Simulation summary

* Mg3RhAg2, film with its surfaces parallel to the (101) planes, thickness ≈ 9 Å, indices referred to the ordered cell, Au substituted for the outermost Ag: PBEsol average nearest-neighbor distance 2.693 angstrom, thickness d from the bottommost to the topmost atom 8.156 angstrom, nearest-neighbor distance between a substituted site and the rest of the film 2.674 angstrom
* InTeS2 (R-3m), (10-10) face, 5.4-Å-thick slab: PBEsol average nearest-neighbor distance 2.487 angstrom, separation of the film's two opposite outermost atomic planes 5.343 angstrom, shortest interatomic distance 2.349 angstrom
* CaLaPdAu (F-43m), (110) surface, 5.1 Å film: r2SCAN average nearest-neighbor distance 2.848 angstrom, separation of the film's two opposite outermost atomic planes 2.856 angstrom, shortest interatomic distance 2.772 angstrom
* MgY2Rh3 (P-3m1), (10-10) face, 8.1-Å-thick slab: r2SCAN average nearest-neighbor distance 2.718 angstrom, separation of the film's two opposite outermost atomic planes 6.804 angstrom, shortest interatomic distance 2.644 angstrom
* rocksalt gallium(III) nitride, (110) face, 7.5-Å-thick slab: r2SCAN average nearest-neighbor distance 2.034 angstrom, separation of the film's two opposite outermost atomic planes 5.821 angstrom, shortest interatomic distance 1.997 angstrom
* Zr5S2 (C2/c), (001) face, 12.7-Å-thick slab: r2SCAN average nearest-neighbor distance 2.604 angstrom, separation of the film's two opposite outermost atomic planes 11.66 angstrom, shortest interatomic distance 2.540 angstrom
* HfTi2C2N (I4mm), (110) face, 8.8-Å-thick slab: r2SCAN average nearest-neighbor distance 2.106 angstrom, separation of the film's two opposite outermost atomic planes 6.826 angstrom, shortest interatomic distance 1.998 angstrom
* ZrTa2NbN4 (P-6m2), (11-20) face, 6.0-Å-thick slab: r2SCAN average nearest-neighbor distance 2.073 angstrom, separation of the film's two opposite outermost atomic planes 4.637 angstrom, shortest interatomic distance 1.985 angstrom
* Ni6Cu5Al (Immm), (001) surface, 16.0 Å film: r2SCAN average nearest-neighbor distance 2.450 angstrom, separation of the film's two opposite outermost atomic planes 14.35 angstrom, shortest interatomic distance 2.404 angstrom
* SrRhGa (P4/nmm), (101) face, 15.0-Å-thick slab: r2SCAN average nearest-neighbor distance 2.677 angstrom, separation of the film's two opposite outermost atomic planes 14.19 angstrom, shortest interatomic distance 2.447 angstrom
* VGaO3 (Cmcm), (010) face, 18.1-Å-thick slab: HSE06 (remark: not the ground state) average nearest-neighbor distance 1.873 angstrom, separation of the film's two opposite outermost atomic planes 16.35 angstrom, shortest interatomic distance 1.820 angstrom
* Sc4InGaN2 (P-6m2), (11-20) face, 6.4-Å-thick slab: r2SCAN average nearest-neighbor distance 2.282 angstrom, separation of the film's two opposite outermost atomic planes 4.785 angstrom, shortest interatomic distance 2.050 angstrom
* In2GaAlTe4 (I-42m), (100) surface, 8.3 Å film: HSE06 average nearest-neighbor distance 2.818 angstrom, separation of the film's two opposite outermost atomic planes 7.127 angstrom, shortest interatomic distance 2.608 angstrom
* Sc3Pd2Ni (P-3m1), (10-10) face, 7.9-Å-thick slab: r2SCAN average nearest-neighbor distance 2.635 angstrom, separation of the film's two opposite outermost atomic planes 6.549 angstrom, shortest interatomic distance 2.498 angstrom
* ZrIn3, film with its surfaces parallel to the (100) planes, around 11 angstroms thick, outermost indium swapped out for aluminum: PBEsol average nearest-neighbor distance 2.881 angstrom, thickness d from the bottommost to the topmost atom 8.170 angstrom, nearest-neighbor distance between a substituted site and the rest of the film 2.821 angstrom
* Ti2TaIr (P4/mmm), (110) face, 6.5-Å-thick slab: r2SCAN average nearest-neighbor distance 2.632 angstrom, separation of the film's two opposite outermost atomic planes 4.480 angstrom, shortest interatomic distance 2.527 angstrom
* ZrTiMo2C4 (C2/m), (010) face, 4.6-Å-thick slab: PBEsol average nearest-neighbor distance 2.073 angstrom, separation of the film's two opposite outermost atomic planes 3.120 angstrom, shortest interatomic distance 2.016 angstrom
* TaNi2Al (Fm-3m), (110) surface, 6.3 Å film: r2SCAN average nearest-neighbor distance 2.490 angstrom, separation of the film's two opposite outermost atomic planes 4.201 angstrom, shortest interatomic distance 2.442 angstrom
* ScZnIn2, film with its surfaces parallel to the (001) planes, ~7 Å thick ({0001} of the parent hexagonal lattice), outermost In replaced by Hg: PBEsol average nearest-neighbor distance 2.951 angstrom, thickness d from the bottommost to the topmost atom 4.956 angstrom, nearest-neighbor distance between a substituted site and the rest of the film 2.970 angstrom
* ZrTaIr2 (P4/mmm), (110) face, 10.5-Å-thick slab: r2SCAN average nearest-neighbor distance 2.764 angstrom, separation of the film's two opposite outermost atomic planes 9.218 angstrom, shortest interatomic distance 2.696 angstrom
* ScRh3 (Pm-3m), (311) face, 7.0-Å-thick slab: r2SCAN average nearest-neighbor distance 2.627 angstrom, separation of the film's two opposite outermost atomic planes 5.550 angstrom, shortest interatomic distance 2.600 angstrom
* Sc3IrGa2Al3 (P-62m), (10-10) surface, 17.2 Å film: r2SCAN average nearest-neighbor distance 2.644 angstrom, separation of the film's two opposite outermost atomic planes 16.06 angstrom, shortest interatomic distance 2.574 angstrom
* GaAl3As3Sb (P3m1), (11-20) surface, 8.2 Å film: HSE06 average nearest-neighbor distance 2.455 angstrom, separation of the film's two opposite outermost atomic planes 7.209 angstrom, shortest interatomic distance 2.401 angstrom
* CdHg2ZnS4 (P3m1), (11-20) face, 4.0-Å-thick slab: HSE06 average nearest-neighbor distance 2.379 angstrom, separation of the film's two opposite outermost atomic planes 2.519 angstrom, shortest interatomic distance 2.259 angstrom
* orthorhombic calcium metagermanate perovskite, (001) face, 10.5-Å-thick slab: PBEsol average nearest-neighbor distance 1.949 angstrom, separation of the film's two opposite outermost atomic planes 9.836 angstrom, shortest interatomic distance 1.761 angstrom
* Rb2PdO2 (Cmc2_1), (010) face, 5.6-Å-thick slab: HSE06 average nearest-neighbor distance 2.346 angstrom, separation of the film's two opposite outermost atomic planes 4.579 angstrom, shortest interatomic distance 2.051 angstrom
* MnCo2Ga3 (P4/mmm), (110) face, 3.9-Å-thick slab: PBEsol average nearest-neighbor distance 2.475 angstrom, separation of the film's two opposite outermost atomic planes 2.461 angstrom, shortest interatomic distance 2.425 angstrom
* NbPt6Ni2 (C2/m), (100) surface, 16.5 Å film: r2SCAN average nearest-neighbor distance 2.624 angstrom, separation of the film's two opposite outermost atomic planes 15.40 angstrom, shortest interatomic distance 2.523 angstrom
* CsNaPtAs2 (Cmcm), (100) surface, 6.8 Å film: HSE06 average nearest-neighbor distance 2.757 angstrom, separation of the film's two opposite outermost atomic planes 6.276 angstrom, shortest interatomic distance 2.441 angstrom
* Ag2GaBO4 (I-4), (100) surface, 12.1 Å film: HSE06 average nearest-neighbor distance 1.711 angstrom, separation of the film's two opposite outermost atomic planes 12.28 angstrom, shortest interatomic distance 1.427 angstrom
* Sr2Bi3 (Pnna), (001) surface, 9.9 Å film: r2SCAN average nearest-neighbor distance 3.205 angstrom, separation of the film's two opposite outermost atomic planes 8.935 angstrom, shortest interatomic distance 2.918 angstrom
* Sr2HgGe (Fm-3m), (110) surface, 5.5 Å film: r2SCAN average nearest-neighbor distance 3.216 angstrom, separation of the film's two opposite outermost atomic planes 2.865 angstrom, shortest interatomic distance 3.154 angstrom